[DFT (r2SCAN)] Au3Mg4 (space group No. 139): D_calc = 9.103 g/cc, mean NN distance = 2.791 Å, lattice constant a = 3.365 Å, length of lattice vector c = 22.17 Å, mean bond length between the Mg site and its 12 nearest neighbours = 3.005 Å
[DFT-PBEsol] Hg2GaAlCl4 (space group No. 8): D_calc = 4.766 g/cc, mean NN distance = 2.432 Å, lattice constant a = 5.922 Å, length of lattice vector c = 6.056 Å, lattice angle β of the conventional cell = 98.31 degrees, mean bond length between the Ga site and its 8 nearest neighbours = 3.075 Å